DFT results

Calculations on majindeite (Mg2Mo3O8) with r2SCAN+U yield a ρ of 5.19 g/cm^3.